Calculated properties

solid C7H16BN (SMILES [BH3-][N+]12CCC(CC1)CC2), P213 molecular crystal, primitive cell of 4 formula units by rev-vdW-DF2 (remark: this method missed its lab check on differences between like compounds; this functional's sublimation energies depend on the pseudopotentials) -> static sublimation energy without vibrational contributions 96.8 kJ mol⁻¹, enthalpy of sublimation at 298 K 91.6 kJ mol⁻¹, negative of the intermolecular contribution to the lattice energy (−U_inter) 98.6 kJ mol⁻¹, molecular relaxation energy (gas-phase minimum minus isolated molecule at its crystal geometry) -1.7 kJ mol⁻¹
solid Er(bipy)(C8H4F3O3)3 (C8H4F3O3 has SMILES O=C(C=C([O-])C(F)(F)F)c1ccco1), molecular crystal, SG P21/c, 4 f.u./primitive cell, disordered structure treated as ordered by r2SCAN-D4//rev-vdW-DF2 (remark: the same calculation in rev-vdW-DF2 missed its lab check on differences between like compounds) -> static sublimation energy without vibrational contributions 234.1 kJ mol⁻¹, enthalpy of sublimation at 298 K, estimated as the static sublimation energy minus 2RT 229.1 kJ mol⁻¹, D4 dispersion correction to the static sublimation energy 132.9 kJ mol⁻¹
solid Li2Pb2(OtBu)6, molecular crystal, space group P21/c, 2 formula units per primitive cell by r2SCAN-D4//rev-vdW-DF2 (remark: the same calculation in rev-vdW-DF2 missed its lab check on differences between like compounds) -> static sublimation energy without vibrational contributions 125.6 kJ mol⁻¹, enthalpy of sublimation at 298 K, estimated as the static sublimation energy minus 2RT 120.7 kJ mol⁻¹, D4 dispersion correction to the static sublimation energy 92.8 kJ mol⁻¹
solid Cr(C7H9O2)3 (C7H9O2 has SMILES CC(=O)C1=C([O-])CCC1), molecular crystal, space group P21/c, 4 formula units per primitive cell, hypothetical packing copied from the Al analogue by r2SCAN-D4//rev-vdW-DF2 (remark: the same calculation in rev-vdW-DF2 missed its lab check on differences between like compounds) -> static sublimation energy without vibrational contributions 175.1 kJ mol⁻¹, enthalpy of sublimation at 298 K, estimated as the static sublimation energy minus 2RT 170.2 kJ mol⁻¹, D4 dispersion correction to the static sublimation energy 107.3 kJ mol⁻¹
solid Sc(C12H22NO2)3 (C12H22NO2 has SMILES CCC(C=C([O-])C(C)(C)C)=NCCOC), hypothetical molecular crystal isostructural with its erbium counterpart, space group P21/c, 4 formula units per primitive cell by r2SCAN-D4//rev-vdW-DF2 (remark: the same calculation in rev-vdW-DF2 missed its lab check on differences between like compounds) -> static sublimation energy without vibrational contributions 164.9 kJ mol⁻¹, enthalpy of sublimation at 298 K, estimated as the static sublimation energy minus 2RT 159.9 kJ mol⁻¹, D4 dispersion correction to the static sublimation energy 123.6 kJ mol⁻¹
solid C12H24B2O4 (SMILES CC1(C)OB(B2OC(C)(C)C(C)(C)O2)OC1(C)C), molecular crystal, space group P21/c, 2 formula units per primitive cell, an ordered model of a disordered crystal by rev-vdW-DF2 (remark: this method missed its lab check on differences between like compounds; this functional's sublimation energies depend on the pseudopotentials) -> static sublimation energy without vibrational contributions 112.5 kJ mol⁻¹, enthalpy of sublimation at 298 K 108.4 kJ mol⁻¹, negative of the intermolecular contribution to the lattice energy (−U_inter) 115.9 kJ mol⁻¹, molecular relaxation energy (gas-phase minimum minus isolated molecule at its crystal geometry) -3.4 kJ mol⁻¹
solid Fe(C14H15)(C5Me5) (C14H15 has SMILES Cc1c2c(c(C)[c-]3cccc13)CCC2), crystal of discrete molecules packed in P1̄, 2 f.u. in the primitive cell by rev-vdW-DF2 (remark: this method missed its lab check on differences between like compounds; this functional's sublimation energies depend on the pseudopotentials) -> static sublimation energy without vibrational contributions 137.4 kJ mol⁻¹, enthalpy of sublimation at 298 K 132.8 kJ mol⁻¹, negative of the intermolecular contribution to the lattice energy (−U_inter) 140.3 kJ mol⁻¹, molecular relaxation energy (gas-phase minimum minus isolated molecule at its crystal geometry) -2.9 kJ mol⁻¹
solid Tb(bipy)(hfac)3, molecular crystal, SG P1̄, 4 f.u./primitive cell, disordered structure treated as ordered by r2SCAN+rVV10//rev-vdW-DF2 (remark: the same calculation in rev-vdW-DF2 missed its lab check on differences between like compounds) -> static sublimation energy without vibrational contributions 197.3 kJ mol⁻¹, enthalpy of sublimation at 298 K, estimated as the static sublimation energy minus 2RT 192.4 kJ mol⁻¹
sublimation Ga2(CH2SiMe3)4(OiPr)2(s) → Ga2(CH2SiMe3)4(OiPr)2(g) (CH2SiMe3 has SMILES C[Si](C)(C)[CH2-]), hypothetical molecular crystal isostructural with its indium counterpart, space group P1̄, 2 formula units per primitive cell by r2SCAN-D4//rev-vdW-DF2 (remark: the same calculation in rev-vdW-DF2 missed its lab check on differences between like compounds) -> static sublimation energy without vibrational contributions 141.6 kJ mol⁻¹, enthalpy of sublimation at 298 K, estimated as the static sublimation energy minus 2RT 136.6 kJ mol⁻¹, D4 dispersion correction to the static sublimation energy 106.3 kJ mol⁻¹
solid Co(C6H12N3OS)3 (C6H12N3OS has SMILES CN(C)C(=O)N=C([S-])N(C)C), crystal of discrete molecules packed in P21/c, 4 f.u. in the primitive cell by r2SCAN-D4//rev-vdW-DF2 (remark: the same calculation in rev-vdW-DF2 missed its lab check on differences between like compounds) -> static sublimation energy without vibrational contributions 194.2 kJ mol⁻¹, enthalpy of sublimation at 298 K, estimated as the static sublimation energy minus 2RT 189.3 kJ mol⁻¹, D4 dispersion correction to the static sublimation energy 115.6 kJ mol⁻¹
sublimation In2(hmds)4Cl2(s) → In2(hmds)4Cl2(g), crystal of discrete molecules packed in P1̄, 2 f.u. in the primitive cell by r2SCAN+rVV10//rev-vdW-DF2 (remark: the same calculation in rev-vdW-DF2 missed its lab check on differences between like compounds) -> static sublimation energy without vibrational contributions 181.0 kJ mol⁻¹, enthalpy of sublimation at 298 K, estimated as the static sublimation energy minus 2RT 176.1 kJ mol⁻¹
solid Gd(C13H28N3)(C5H5)2 (C13H28N3 has SMILES CC(C)N=C([N-]C(C)C)N(C(C)C)C(C)C), hypothetical molecular crystal isostructural with its yttrium counterpart, space group P21/c, 4 formula units per primitive cell by r2SCAN-D4//rev-vdW-DF2 (remark: the same calculation in rev-vdW-DF2 missed its lab check on differences between like compounds) -> static sublimation energy without vibrational contributions 123.9 kJ mol⁻¹, enthalpy of sublimation at 298 K, estimated as the static sublimation energy minus 2RT 118.9 kJ mol⁻¹, D4 dispersion correction to the static sublimation energy 85.5 kJ mol⁻¹
sublimation Ti2(C7H17N2O)4O2(s) → Ti2(C7H17N2O)4O2(g) (C7H17N2O has SMILES CN(C)CC([O-])CN(C)C), molecular crystal, SG C2/c, 2 f.u./primitive cell, disordered structure treated as ordered by r2SCAN-D4//rev-vdW-DF2 (remark: the same calculation in rev-vdW-DF2 missed its lab check on differences between like compounds) -> static sublimation energy without vibrational contributions 173.2 kJ mol⁻¹, enthalpy of sublimation at 298 K, estimated as the static sublimation energy minus 2RT 168.2 kJ mol⁻¹, D4 dispersion correction to the static sublimation energy 118.3 kJ mol⁻¹